Calculated properties

ferroelectric LiNbO3 (R3c, no. 161), Ga-for-Nb substitution (Ga_Nb) by r2SCAN => Bader charge of the Ga atom (defect charge +4) 1.96 e, Bader charge of the Ga atom (defect charge +3) 1.99 e, Bader charge of the Ga atom (defect charge +2) 2.03 e, Bader charge of the Ga atom (defect charge -2) 2.04 e
AlSb, Ga-for-Al substitution (Ga_Al) by r²SCAN+rVV10 => Bader charge of the Ga atom (defect charge 0) 0.41 e
fluorinated β-Ga2O3(010), with 11.6 F per nm², top Ga atom (originally bonded to 3 F and 2 O) carrying 2 acnac (the surface has 2 F fewer; acnac = 4-iminopent-2-en-2-olate), 1.37 nm² cell by r²SCAN+rVV10 (remark: a state may be metastable; the surface is metastable, as it has a lower form) => Bader charge of the Ga atom 2.03 e, total Bader charge of the ligands -1.01 e, outward displacement of the Ga atom 0.05 Å, length of the Ga atom's shortest bond to the surface 1.85 Å, number of the Ga atom's remaining bonds to the surface 3
unpassivated clean AlAs(110) surface, reaction Ga (adatom) + Al (top layer) → Ga (top layer) + Al (adatom) (incorporation of an adatom), periodic surface cell, 1.36 nm² by r²SCAN+rVV10 (remark: includes a rearrangement of the surface) => Bader charge of the Ga atom (as an adatom) 0.14 e
Ge, Ga on a lattice site (Ga_Ge) by r2SCAN => Bader charge of the Ga atom (defect charge -1) 0.35 e
GaF3(01-12) at its fivefold site, top Ga atom (originally bonded to 5 F) carrying 1 TMEDA (TMEDA = tetramethylethylenediamine), 2.01 nm² cell by r²SCAN+rVV10 => Bader charge of the Ga atom 2.15 e, total Bader charge of the ligands 0.46 e, outward displacement of the Ga atom 0.39 Å, length of the Ga atom's shortest bond to the surface 1.87 Å, number of the Ga atom's remaining bonds to the surface 5
anatase TiO2, Ga-for-Ti substitution (Ga_Ti) by r2SCAN (remark: this charge state isn't settled) => Bader charge of the Ga atom (defect charge +3) 2.03 e, Bader charge of the Ga atom (defect charge +2) 2.04 e, Bader charge of the Ga atom (defect charge -1) 2.07 e
alpha-Si3N4, Ga-for-Si substitution (Ga_Si), Wyckoff position 6c, coordinated by 4 N at an average distance of 1.73 Å by r2SCAN => Bader charge of the Ga atom (defect charge -1) 1.77 e